Computed values

At the mTASK level, monoclinic Tl$_2$SnSeTe (space group P2$_1$/m, no. 11) (same cell size and shape as K$_2$SnSeTe) shows a refractive index at 589 nm of 3.195, an optical extinction coefficient at a wavelength of 589 nm of 0.659, a refractive index at 193 nm of 1.252 and an optical extinction coefficient at a wavelength of 193 nm of 1.989.
According to DFT-PBEsol, tetragonal Ba$_3$SrNi$_2$P$_2$O$_{12}$ (space group P-4m2, no. 115) has a refractive index at 589 nm of 1.738, a refractive index at 193 nm of 2.318 and an optical extinction coefficient at a wavelength of 193 nm of 0.420.